Computed values

Compound	Symmetry	Functional	Remark	ΔH$_{mix}$ relative to Nb$_2$Co$_3$Al (P63/mmc) and Nb$_2$Ni$_3$Al (P63/mmc) [meV/atom]
Nb$_4$CoNi$_5$Al$_2$	Amm2	PBEsol	doubtful: the cell and its end members may not have kept one structure	-4.361